Si, Nb_Si center, charge 0, spin 1/2, about D2d symmetry, nucleus: Si with 4 Si at 2.35 to 2.36 Å, 7.7 Å from the atom with the most spin, mean of 8 alike | r2SCAN on HSE06 geometries | atomic spin population (Voronoi partitioning) 0.001 electrons